Compound; Space group; Case; Functional; Remark; Result
thermal ALD of NiSi2 on Si-terminated NiSi2(111) using Ni(iPr-dad)2 followed by SiH3N(CH3)2; -; doses: 10 Pa for 2 s then 100 Pa for 10 s, with 5 s purges, iPr-dad: 1,4-diisopropyl-1,4-diazabutadiene; a mean-field microkinetic model on rev-vdW-DF2 (worse than guessing on published processes); "this model missed its lab check; growth from the precursor alone may be false; the model has no sink for the precursor's carbon, so any that stays limits growth; unlimited, CVD-like growth from an endless supply of gas, with solid C favoured"; "net Ni growth per cycle (400 °C) 0.72 atoms/nm²; net Si growth per cycle (400 °C) 1.4 atoms/nm²"
pair of neutral Rh and Ta atoms in vacuum; -; lowest state identified, atoms colliding head-on, vs. initial relative kinetic energy; scalar-relativistic Hartree-Fock; not checked against measurements; "distance of closest approach (at 300 eV) 0.943 Å; distance of closest approach (at 1000 eV) 0.717 Å; distance of closest approach (at 3000 eV) 0.529 Å"
a-HfO2 with an OH site density of 6.7 sites/nm²; -; "reaction [C4H9S]* + HfCp2Cl2 → Cl* + [C4H9S]Hf(C5H5)2Cl (HfCp2Cl2 = dichlorobis(cyclopentadienyl)hafnium) at a full inhibitor layer of butanethiol (bound by BuSH + OH* → C4H9S* + H2O; 3.3 per nm²), less one molecule per cell,, supercell area 1.19 nm², p_gas = 10 Pa"; transition-state theory on ωB97M-V//r2SCAN+rVV10; "not checked against measurements; from a constrained structure, not a true saddle; one patch of a glass that a learned potential made; the constraint may raise the top; the products lie above the transition state; with estimated vibrations"; log10 of the rate constant of the reaction from the adsorbed state in s⁻¹ (250 °C) 5.7
CaF2; Fm-3m; S on F's site, with the pure elements as reservoirs; HSE06; not checked against measurements; "formation energy with Fermi level in mid gap 7.50 eV; most stable charge with Fermi level in mid gap 0.00 e; formation energy with Fermi level at valence band top (charge +3) -1.77 eV; formation energy with Fermi level at valence band top (charge +1) 3.54 eV; formation energy with Fermi level at valence band top (charge 0) 7.50 eV; formation energy with Fermi level at valence band top (charge -1) 12.28 eV"